Hf replacing Mo near the interface of amorphous HfO2 on a single MoS2 layer (distance 3.0 Å from interface 2 into the MoS2 monolayer, site bonded to 6 S atoms) was studied in r2SCAN+rVV10 (remark: one site in one model; a broken-symmetry spin state), where its Fermi level at the +1/0 charge-state crossover, relative to the monolayer MoS2 VBM equals 0.00 eV and its Fermi level at the 0/-1 charge-state crossover, relative to the monolayer MoS2 VBM equals 0.49 eV.
Within HSE06 hybrid DFT, Zn-Mo co-doped wurtzite GaN with 37.5% Zn and 12.5% Mo on the cation sites (zero stress, single Ga24Zn18Mo6N48 SQS, monodomain state) (remark: not checked against measurements; only r2SCAN+rVV10 found the lowest electronic state) is found to have an elastic constant C11 of 261 GPa, an elastic constant C12 of 110 GPa, an elastic constant C13 of 81 GPa, an elastic constant C33 of 238 GPa and an elastic constant C44 of 66 GPa.
Within ωB97M-V/SMD//B3LYP-D4, the aqueous cleavage of the Si-H bond of Si(CH3)3-H (a cluster model of hydrogen-rich SiC or SiCO) by F⁻ (3 added explicit waters, c(etchant) = 1 mol/L, along the associative path) (remark: this method missed its lab check) is found to have a Gibbs free energy barrier at 25 °C (largest rise from the reactants or any preceding minimum) of 104.5 kJ/mol, a common logarithm of the transition-state theory (TST) rate per bond per second in 1 molar etchant at 25 °C of -5.5 and a log k2 (Eyring, per bond, k2 in M⁻¹ s⁻¹, 25 °C, infinite dilution) of -5.5.
Al-site Zn in corundum (Al2O3) (net magnetization 1 μB (q = 0), 0 μB (q = -1)) was studied in r2SCAN meta-GGA (remark: from an extrapolated curve; such barriers missed their lab check, and real ones can be far lower), where its hole capture barrier Eb (classical, CCD, initial charge state q = -1) equals 0.00 eV and its Marcus hole-capture barrier, q = -1 equals 0.00 eV.
Within PBEsol on r2SCAN geometries, Al-site Cr in Al3Ni2 (No. 164) (most favorable crystallographically distinct site, rich conditions limited only by the pure elements or spontaneous vacancies, no other intermetallics or compounds included) (remark: not checked against measurements) is found to have a solution energy of Cr under Ni-rich conditions, relative to bulk Cr of 1.20 eV and a solution energy of Cr under Al-rich conditions, relative to bulk Cr of 2.23 eV.
Within r2SCAN molecular dynamics, the recoil ejection of HfCl from the surface of aminated monoclinic HfO2(001), with 3.8 bridging NH2 and 3.8 bridging OH per nm², then modified (NH2 replaced by Cl: 0.9 per nm²) (recoil: 17.14 eV to whole HfCl, direction: outward normal, Hf-O bonds to surface: 5, depth of group's Hf below highest atom: 2.54 Å, cell: 1.06 nm², temperature: 0 K, one trajectory) (remark: may be off, as the trajectory didn't conserve energy well) is found to have a PE gain (t = 281.8 fs) of 12.08 eV, a PE gain (t = 314.8 fs) of 12.45 eV and a PE gain (t = 347.8 fs) of 12.75 eV.
A N interstitial adjacent to Ga-site Sc in GaN (net magnetization 2 μB (q = +1), 1 μB (q = 0)) was studied in DD-r2SCAN (remark: such values missed their lab check), where its photoluminescence linewidth at 0 K for recombination of a conduction-band electron with the defect in charge state +1 equals 0.51 eV and its photoluminescence linewidth at 0 K for recombination of a valence-band hole with the defect in charge state 0 equals 0.47 eV.
Within HSE06 hybrid DFT, Al-site Zn adjacent to Al-site Ca in AlN (charge -1, spin 1/2, about Cs symmetry, nucleus: Ca with 5 N at 2.18 to 2.89 Å, part of the defect, 2.19 Å from the atom with the most spin) is found to have a ⁴³Ca quadrupolar coupling constant CQ of -2.58 MHz, a ηQ of 0.83, a spin-up minus spin-down electron count in the atom's Voronoi cell of 0.043 electrons, a spin-up minus spin-down s occupation in the atom's PAW sphere of 0.005 electrons, a p contribution to the site's PAW-sphere spin magnetisation of 0.012 electrons and a d-projected spin magnetization within the atom's PAW sphere of 0.029 electrons.
Within transition-state theory on r2SCAN+rVV10 with PBEsol's prefactor, a single nickel atom on the (111) face of rhodium (remark: this method missed its lab check on barriers; the slab's magnetism may be an artefact) is found to have an adatom hop rate per path along the easy diffusion direction at 25 °C of 1.6e+09 s⁻¹, an adatom hop rate per path along the easy diffusion direction at 100 °C of 7e+09 s⁻¹, an adatom hop rate per path along the easy diffusion direction at 250 °C of 3.7e+10 s⁻¹ and an adatom hop rate per path along the easy diffusion direction at 400 °C of 9.4e+10 s⁻¹.
Interstitial Si in As2Se3 (C2/m) was studied in DD-RSH-CAM (remark: a lower state may be missing; this method missed its lab check), where its charge-state transition level (+2/0) referenced to the VBM equals 0.67 eV and its charge-state transition level (+2/0) under the CBM equals 0.27 eV.
Within optB86b-vdW on r2SCAN geometries, migration of the Al interstitial in Mo3Si (No. 223) (remark: not checked against measurements; a lower path may be missing) is found to have a barrier to long-range 3D migration of 1.39 eV, a highest saddle-point energy along the Al diffusion path relative to bulk Al of 7.11 eV and an interstitial migration energy Em along a path that never takes a substitutional site of 1.35 eV.
An O atom (bonded to 1 H at 1.00 Å and 2 Al at 1.85 to 1.92 Å; bonded to the added H; 2.6 Å into the amorphous Al2O3 from the interface) at an O vacancy with added 2 H (charge +2; 1.8 Å into the amorphous Al2O3 from the interface) in a stack of a-Al2O3 on a-SiO2 was studied in HSE06 ΔSCF (remark: atoms' shifts narrowly missed their lab check; one small model of the interface; includes a wider rearrangement of the stack), where its EB − ⟨EB⟩ for O 1s (average taken inside the amorphous Al2O3 without the defect) equals 2.18 eV.
An O atom (bonded to 2 In and 2 Zn; 3.72 Å from the defect) at an O vacancy (charge +2; the missing O was bonded to 2 In and 2 Zn; nearest metals In at 2.1 Å, Zn at 2.4 Å, In at 2.6 Å, Zn at 2.8 Å and Zn at 2.8 Å) in amorphous In-Ga-Zn oxide (In:Ga:Zn = 5:1:3) was studied in r2SCAN meta-GGA (remark: not checked against measurements; a learned potential made the glass; includes a lasting rearrangement of the glass; without the cell's charged background, about 0.2 eV higher per unit of positive charge; with the core hole its sign may differ), where its initial-state O 1s core-level binding energy shift relative to the O average in the defect-free film equals 0.32 eV and its initial-state ΔBE(O 1s) vs. the same atom without the defect equals 0.19 eV.
Within HSE06 on r2SCAN geometries, an O atom (bonded to 1 Ga and 2 Zn; to 1 Ga and 3 Zn without the defect; 2.98 Å from the defect) at interstitial H (charge +1; as a hydroxyl; nearest metals Zn at 2.4 Å, Zn at 2.6 Å, Zn at 2.8 Å, Ga at 2.9 Å and In at 3.0 Å) in amorphous In-Ga-Zn-O (In:Ga:Zn = 1:1:2) (remark: such values missed their lab check; a learned potential made the glass; includes a lasting rearrangement of the glass) is found to have an oxygen-17 quadrupolar coupling C_Q of 5.60 MHz.
An O atom (bonded to 2 In and 2 Zn; 2.67 Å from the defect) at interstitial H (charge -1; as a hydroxyl; nearest metals Ga at 2.5 Å, Ga at 2.5 Å, Ga at 2.8 Å, In at 2.8 Å and In at 3.0 Å) in amorphous In-Ga-Zn-O (In:Ga:Zn = 1:2:1) was studied in r2SCAN meta-GGA (remark: such values missed their lab check; a learned potential made the glass; it may ionize in a larger cell; metals trap two of the electrons, and in HSE06 such forms are almost never as stable as charge +1; includes a lasting rearrangement of the glass), where its oxygen-17 quadrupolar coupling C_Q equals 3.05 MHz and its asymmetry parameter η of the electric field gradient tensor equals 0.86.
Within PBEsol on HSE06 geometries, O-site C adjacent to Zr-site Al in m-O2Zr (charge +2, spin 1/2, on the O site with 3 Zr at a mean 2.09 Å, about C1 symmetry, nucleus: Al with 4 O at 1.81 to 1.94 Å and 1 C at 1.94 Å, part of the defect, 1.94 Å from the atom with the most spin) (remark: the isotropic part lacks core polarization) is found to have an a_iso(²⁷Al) of 103 MHz and an axial part b of the aluminum-27 hyperfine interaction (A∥ = A_iso + 2b) of 7.35 MHz.